DFT results

Sc2SeS2 [Immm] by PBEsol => mean width of the phonons, as a share of their frequency, at 300 K by the Boltzmann equation in PBEsol 1.8 %, lattice thermal conductivity in PBEsol at 300 K in the worst direction 6.32 W/(m K), ratio of the lattice thermal conductivity in PBEsol at 300 K in the best direction to that in the worst 1.8, lattice thermal conductivity in its best direction at 300 K by the Boltzmann equation in PBEsol 11.37 W/(m K), free path beyond which half of the heat is carried at 300 K by the Boltzmann equation in PBEsol 29.7 nm, mean lattice thermal conductivity with one isotope of each element at 300 K by the Boltzmann equation in PBEsol 9.15 W/(m K)
wolframite-type ScTaO4 [P2/c] by PBEsol => mean width of the phonons, as a share of their frequency, at 300 K by the Boltzmann equation in PBEsol 1.8 %, lattice thermal conductivity in PBEsol at 300 K in the worst direction 5.98 W/(m K), ratio of the lattice thermal conductivity in PBEsol at 300 K in the best direction to that in the worst 1.8, lattice thermal conductivity in its best direction at 300 K by the Boltzmann equation in PBEsol 10.52 W/(m K), free path beyond which half of the heat is carried at 300 K by the Boltzmann equation in PBEsol 36.0 nm, mean lattice thermal conductivity with one isotope of each element at 300 K by the Boltzmann equation in PBEsol 8.38 W/(m K)
β-PtO$_{2}$ by PBEsol => mean width of the phonons, as a share of their frequency, at 300 K by the Boltzmann equation in PBEsol 0.3 %, lattice thermal conductivity in PBEsol at 300 K in the worst direction 92.95 W/(m K), ratio of the lattice thermal conductivity in PBEsol at 300 K in the best direction to that in the worst 2.2, lattice thermal conductivity in its best direction at 300 K by the Boltzmann equation in PBEsol 208.93 W/(m K), free path beyond which half of the heat is carried at 300 K by the Boltzmann equation in PBEsol 165.6 nm, mean lattice thermal conductivity with one isotope of each element at 300 K by the Boltzmann equation in PBEsol 141.64 W/(m K)